Computed values

Mn1 O5 P1 Sn1 (No. 2) / r²SCAN+U / mean-field critical temperature: 19 K / Curie-Weiss temperature θCW: -18 K / magnon energy bandwidth: 2.5 meV / maximum spin-wave velocity: 1.2 km s⁻¹
Bi2 Ga2 Sc5 (No. 64) / r2SCAN / Sc 3d PDOS per atom integrated over occupied states: 1.8 / scandium 3d band centre (filled states only, Fermi level at zero): -1.78 eV / Ga 4s PDOS per atom integrated over occupied states: 1.2 / gallium 4s band centre (filled states only, Fermi level at zero): -6.57 eV / Ga 4p PDOS per atom integrated over occupied states: 2.8 / gallium 4p band centre (filled states only, Fermi level at zero): -2.03 eV
Pd1 Sr1 (No. 63) / r2SCAN / ε1 at 633 nm: -1.0 / ε2 at 633 nm: 11
C14 ReBe₂ / r2SCAN / average Bader charge of Re: -2.27 e
La4Au3Sb8 (P-4m2) / r²SCAN+rVV10 / mean ε2 over 800–2500 nm (interband only, no Drude term): 20
Ba1 P2 Rh2 (No. 15) / r2SCAN / formation enthalpy: -1.09 eV per atom
Ni2 Ti2 Zn1 (No. 127) / r2SCAN / NN Ti–Ni separation: 2.44 Å / NN Ni–Zn separation: 2.67 Å
C₁₅H₁₅FN₄O₂S₂ (No. 2) / r²SCAN+rVV10 / NN C–H separation: 1.08 Å / NN C–O separation: 1.22 Å / NN C–N separation: 1.32 Å / NN C–F separation: 1.34 Å / NN C–C separation: 1.38 Å / NN C–S separation: 1.67 Å
Cu2 F7 K1 Tl2 (No. 139) / HSE06 / largest sphere-integrated Cu moment magnitude: 0.83 μB
Ac2 La1 Rb3 S6 (No. 12) / r²SCAN+rVV10 / average volume per atom: 31.8 A^3/atom
CaAu2Al4 (Pnma) / r2SCAN / average atomic basin volume of calcium from Bader analysis: 13.2 Å^3 / average atomic basin volume of gold from Bader analysis: 36.2 Å^3 / average atomic basin volume of aluminum from Bader analysis: 10.9 Å^3
Sc2Fe3Ir (P63/mmc) / r2SCAN / electric field gradient Vzz at Sc: 0.17 ×10²¹ V/m² / electric field gradient asymmetry η at the scandium nucleus: 0.00 / Sc quadrupolar coupling constant CQ (absolute value): 0.919 MHz / highest ν_NQR(Sc): 0.197 MHz / electric field gradient Vzz at Fe: -5.37 ×10²¹ V/m² / electric field gradient asymmetry η at the iron nucleus: 0.46
Am1 O6 Ta1 Yb2 (No. 14) / r2SCAN / (ρλ)_max (worst transport axis): 267 ×10⁻¹⁶ Ω m² / current spin polarisation P: 100 %
Al1 Ba2 Ga3 Mg4 (No. 115) / r2SCAN / Al 3p PDOS per atom integrated over occupied states: 2.8 / aluminum 3p band centre (filled states only, Fermi level at zero): -1.68 eV
Cr3Ni12Cu (P4/mmm) / r2SCAN / electric field gradient Vzz at Cu: 1.05 ×10²¹ V/m² / electric field gradient asymmetry η at the copper nucleus: 0.00 / Cu quadrupolar coupling constant CQ (absolute value): 5.57 MHz / highest ν_NQR(Cu): 2.79 MHz
Al2 As4 Ca3 (No. 15) / r2SCAN / G-modulus: 34.3 GPa / elastic modulus: 85.1 GPa / Poisson's ratio (μ): 0.24 / mass per unit volume: 3.61 g/cm^3 / bulk modulus: 53.7 GPa / universal elastic anisotropy (AU): 0.35; vs lab value: density = 3.71 g/cm³ (X-ray density, X-ray diffraction)